{"compound": "clean Si(100)-p(2×2) surface with asymmetric dimers", "system": "surface Si atom (bonded to 3 Si, and to I of the adsorbate; 0.3 Å below the adsorbate-free surface's top heavy atom) beside reacted HI (split into I (on Si) and H (on Si)), coverage 0.85 per nm²", "method": "r2SCAN+rVV10", "remark": "other products may be lower", "lower end of the Si–Si bond-length range [angstrom]": 2.36, "maximum bond distance r_max(Si–Si) [angstrom]": 2.41, "Si–I bond length to the adsorbate [angstrom]": 2.47}